First-principles data

crystal & symmetry & functional & energy of mixing from Sr5Bi2O2 and Ca5Bi2O2 in the P4/mmm structure [meV/atom] \\
\hline
SrCa4Bi2O2 & Pmm2 & r²SCAN0 & 10.39 \\